crystal & system & method & remark & result \\
\hline
gaseous BMe3(SMe2) & name: (dimethyl sulfide)trimethylboron & PBE0-D3(BJ)//ωB97X-D3(BJ) & not checked against measurements; the ion is at best metastable; a dipole-bound anion wouldn't show in this basis & electron affinity (adiabatic, anion in loosely held pieces) -0.15 eV \\
gaseous NbCl4(NCMe) & name: (acetonitrile)tetrachloroniobium & ωB97M-V//ωB97X-D3(BJ) & not checked against measurements; a ground state's spin is unsure & adiabatic electron affinity (rearranged anion) 2.41 eV \\
gaseous MoCl3(NCMe)2 & name: bis(acetonitrile)trichloromolybdenum & ωB97M-V//ωB97X-D3(BJ) & not checked against measurements; a ground state's spin is unsure; the ion may have a lower form & electron affinity (adiabatic, anion in loosely held pieces) 1.79 eV \\
gaseous TiF2(NMe2) & name: (dimethylamido)difluorotitanium & CCSD(T)//ωB97X-D3(BJ) & not checked against measurements; a ground state's spin is unsure; this method's vertical and adiabatic electronic energies are in an impossible order, so at least one is poor & adiabatic electron affinity 0.41 eV \\